Compound; Space group; Theory; Remark; Highest zone-center phonon [cm⁻¹]
Ca3ZrTi2O9; #164; PBEsol; without LO-TO splitting; 901